Calculated properties

- amorphous InGaZnO4 with 6.9 OH per nm², band of the symmetric C-H stretch of CH3 bonded to Si (3 modes per cell) at the reacting site after the step O-H* + SiMe3(NMe2) → O-SiMe3* + HNMe2, 1.2 nm² cell: DFT-PBEsol (remark: not checked against measurements; one small patch, and a learned potential made the glass; the product may have lower forms; rough, from few k-points) in-plane infrared intensity Ix + Iy per cell 37 km/mol
- OH/NH-terminated β-Si₃N₄(0001) (6.0 OH nm⁻², 6.0 NH nm⁻²), band of the symmetric N-C stretch of CH3 bonded to N (3 modes per cell) at the reacting site after the step O-H* + Hf(NMe2)4 → O-Hf(NMe2)3* + HNMe2, cell area 1.5 nm²: r2SCAN+rVV10 (remark: not checked against measurements; the product may have lower forms) surface-normal component of the infrared intensity per cell 92 km/mol
- a-SiO₂ terminated by OH at an areal density of 4.1 nm⁻², band of the antisymmetric Si-O stretch of OH bonded to Si (mixed with the Si-O stretch of O bonded to Hf and Si; 2 modes per cell) at the reacting site before the step O-H* + (O)2Hf(NEtMe)2* → (O)3Hf(NEtMe)* + HNEtMe (earlier: Hf(NEtMe)4 binds at O-H and loses NEtMe as HNEtMe, then the grafted group loses NEtMe as HNEtMe to another O-H), cell area 1.5 nm²: DFT-PBEsol (remark: not checked against measurements; one small patch, and a learned potential made the glass) surface-normal component of the infrared intensity per cell 330 km/mol
- Si(001)-2×1 with all other surface sites capped by H, band of the Ge-H stretch of GeH bonded to Ge and two Si (one mode per cell) at the reacting site before the step Br* + H* → HBr(g) (at the two atoms of one dimer (Ge-Br and Ge-H)), cell area 2.4 nm²: rev-vdW-DF2 (remark: not checked against measurements) surface-normal component of the infrared intensity per cell 19 km/mol